First-principles data

the gas-phase dissociative electron attachment e⁻ + SiMe(OSiH3) → Si(OSiH3)⁻ + CH3 was studied in ωB97M-V//ωB97X-D3(BJ) (remark: not checked against measurements), where its 0 K thermochemical threshold energy equals 2.57 eV.